{"formula": "clean Ge(001)-2×1", "case": "reaction GeH3SiH3(g) → GeH2SiH3* + H* (dissociative adsorption) at neighbouring atoms of two dimers in one row (bare Ge and bare Ge), 2.56 nm² cell", "xc": "RPBE//r2SCAN+rVV10", "remark": "r2SCAN+rVV10 missed its lab check on barriers", "forward reaction barrier from the adsorbed state [eV]": 0.53, "ΔE_TS with reactants at infinite separation as reference [eV]": 0.72, "ΔE‡_rev [eV]": 1.39, "overall energy barrier (largest rise from any state to a later one) [eV]": 0.72}
{"formula": "Ru(cymene)(chd) + OH → Ru(cyclo[C(CH(CH₂)(CH₃))CHCHC(CH₃)CHCH])(chd) + H₂O in the gas phase", "case": "chd: 1,3-cyclohexadiene, cymene: p-cymene", "xc": "ωB97X-D3(BJ)", "length of the reacting C–H bond in the first reactant [angstrom]": 1.10, "Mayer bond order of the reacting C-H bond in the first reactant": 0.97, "atomic charge of Ru in the first reactant from Hirshfeld population analysis [e]": 0.32, "Hirshfeld partial charge on C at the reaction center of the first reactant [e]": -0.12}
{"formula": "single Pt adatom at a type-A step edge (square microfacet) of Al(111)", "xc": "r2SCAN+rVV10", "remark": "this method missed its lab check on barriers; the adatom is metastable, as it's lower once it enters or rearranges the surface; it may sink or react before it hops", "hop barrier on the terrace at the top of the step [eV]": 0.132, "edge-diffusion activation barrier at the lower step edge (hop mechanism) [eV]": 0.685}
{"formula": "hexagonal NbSi₂ (niobium disilicide)", "sg": "P6₂22", "case": "substitutional chromium impurity at the niobium site", "xc": "RPBE on r2SCAN geometries", "remark": "not checked against measurements", "defect formation energy of dissolved Cr, chemical potentials fixed by bulk Cr and bulk Nb [eV]": 1.27}
{"formula": "low-density a-InGaZnO₄ (ρ = 4.75 g/cm³)", "case": "Ga atom (bonded to 4 O; 1.68 Å from the defect) at an O vacancy (charge +2; the missing O was bonded to 2 Ga and 2 Zn; nearest metals Ga at 1.7 Å, Zn at 2.1 Å, Ga at 2.5 Å, Zn at 2.7 Å and Ga at 3.1 Å)", "xc": "r2SCAN meta-GGA", "remark": "such values missed their lab check; a learned potential made the glass; includes a lasting rearrangement of the glass", "C_Q (e²qQ/h) of ⁷¹Ga [MHz]": 15.9, "electric-field-gradient (EFG) asymmetry η": 0.71}
{"formula": "W on the Al site at the Σ3 (112)[1-10] symmetric tilt GB in L1_2 Al₃Sc", "case": "solute coverage 1.22 atoms/nm²", "xc": "r2SCAN meta-GGA", "smallest distance between an tungsten atom and any aluminum atom [angstrom]": 2.63, "smallest distance between an tungsten atom and any scandium atom [angstrom]": 3.00, "q_Bader(W solute) [e]": -2.42, "Δδ_n (normal expansion, relative to clean GB) [angstrom]": 0.03}
{"formula": "a shorted capacitor of tetragonal (P4mm) PbZr0.5Ti0.5O3 (001) between Co-ended CoAl(001) electrodes", "case": "17 cation planes thick, ending in PbO, ordered alloy, CsCl-type CoAl strained to fit the film, abrupt single-domain model", "xc": "RPBE on r2SCAN+rVV10 geometries", "remark": "not checked against measurements; sensitive to spin", "through-thickness electric field in the film (positive along P, negative against it) [MV/cm]": -2.3}
{"formula": "trimethylsilylated α-cristobalite SiO₂(101) (2.4 OSiMe3/nm², 2.4 OH/nm²)", "case": "band of the antisymmetric C-H stretch of CH3 bonded to Si (4 modes per cell) at the reacting site before the step O-H* + SiMe3(NMe2) → O-SiMe3* + HNMe2, 1.6 nm² supercell", "xc": "r2SCAN+rVV10", "remark": "one of several forms of this termination", "bond length averaged over the stretching bonds [angstrom]": 1.094, "longitudinal interatomic force constant (Cartesian IFC) of the bond [eV/Å²]": 30.2}
{"formula": "In-Ga-Zn oxide (amorphous, 4:1:1 metal atomic ratio)", "case": "O atom (neighbours Ga at 1.91 Å (which has 5 O), Ga at 2.05 Å (4 O), In at 2.10 Å (5 O), In at 2.24 Å (6 O); 2.73 Å from the defect) at an O vacancy with one H 2.0 Å away (charge 0; as H on metal; the missing O was bonded to 3 In and 1 Zn; the metals nearest to the vacant site are In at 1.9 Å, Ga at 1.9 Å, In at 2.5 Å, In at 3.0 Å and Zn at 3.0 Å)", "xc": "LAK on r2SCAN geometries", "remark": "not checked against measurements; a learned potential made the glass; the structure isn't a minimum in HSE06; it may ionize in a larger cell; this form is never the stable one in HSE06", "oxygen-17 isotropic hyperfine coupling (HFC) [MHz]": -32.7, "¹⁷O hyperfine principal value (smallest in magnitude) [MHz]": -25.3, "intermediate-magnitude principal value of the ¹⁷O hyperfine tensor [MHz]": -25.4, "¹⁷O hyperfine tensor eigenvalue of greatest magnitude [MHz]": -47.6}
{"formula": "rhombohedral dibismuth triselenide", "sg": "R-3m", "case": "arsenic in an interstitial position", "xc": "DD-RSH-CAM", "remark": "a lower state may be missing; a further charge may be stable; a charge may not be stable; this method missed its lab check", "most positive stable charge [e]": 3, "lowest stable charge state [e]": -1}
{"formula": "α-Al2O3", "sg": "R-3c", "case": "Zn on Al's site next to interstitial H, net spin 0 μB at charge 0 and 1 μB at charge -1, in a metastable form at charge 0", "xc": "HSE06 hybrid DFT", "remark": "one charge is never the lowest (negative U); such values missed their lab check", "Franck–Condon relaxation energy in charge state 0 after a vertical transition from charge state -1 [eV]": 4.12}
{"formula": "O vacancy with added F near the interface of amorphous Al₂O₃ on monolayer WSe₂", "case": "distance from interface 1 into the amorphous Al₂O₃: 1.7 Å", "xc": "HSE06+D3(BJ)", "remark": "one site in one model; shallow levels aren't counted; includes a wider rearrangement of the stack", "charge state of lowest formation energy for E_F at the WSe₂ monolayer VBM [e]": 1, "lowest-energy charge state when the Fermi level is at the conduction band edge of the WSe₂ monolayer [e]": -1}